{"formula": "amorphous In-Ga oxide (In:Ga = 2:1)", "case": "O atom (bonded to 3 In and 1 Ga; 3.87 Å from the defect) at an O vacancy (charge 0; the missing O was bonded to 3 In; nearest metals In at 1.6 Å, In at 1.9 Å, In at 2.3 Å, In at 3.3 Å and In at 3.5 Å)", "xc": "HSE06 on r²SCAN geometries", "remark": "such values missed their lab check; a learned potential made the glass", "quadrupole coupling C_Q of ¹⁷O [MHz]": -2.82}
{"formula": "indium zinc oxide (amorphous, 2 In per 1 Zn)", "case": "O atom (bonded to 3 In and 1 Zn; 3.99 Å from the defect) at an O vacancy holding one H (charge +1; as H on metal; the missing O was bonded to 3 In and 1 Zn; nearest metals In at 1.9 Å, In at 2.3 Å, In at 2.3 Å, Zn at 2.7 Å and In at 3.3 Å)", "xc": "r²SCAN", "remark": "such values missed their lab check; a learned potential made the glass", "quadrupole coupling C_Q of ¹⁷O [MHz]": 2.78, "field-gradient asymmetry η": 0.28}